{"compound": "NdNi2In", "space_group": "Pmma", "method": "r2SCAN", "E_f [eV per atom]": -0.43}